Simulation summary

Within r2SCAN-L, CrPdPt2 (P4/mmm) (remark: doubtful: it includes the strain energy of another functional's geometry) is found to have an energy of mixing from CrPt3 and CrPd3 in the Pm-3m structure of -15.07 meV/atom.